Computed values

Compound  Symmetry  System  Method  Remark  Result
Mg4SSe3 (11-20) surface  R3m, #160  thickness t = 10.3 Å  hybrid DFT (HSE06)  -  calculated energy gap 3.9 eV
beta-Sn3N4  -  -  DFT (r2SCAN)  doubtful  m_h* (harmonic average over directions) 2.686 m₀